{"compound": "Cs2CaBrClI2", "space_group": "Immm, orthorhombic", "method": "HISS+SOC", "remark": "doubtful: it includes the strain energy of another functional's geometry", "Cs2CaCl2I2–Cs2CaBr2I2 mixing energy (I4/mmm endmembers as reference) [meV atom⁻¹]": 0.417}